Calculations on BaAg2MnO6 [P4/nmm] with DFT (r2SCAN) yield a ΔHf of -1.23 eV atom⁻¹.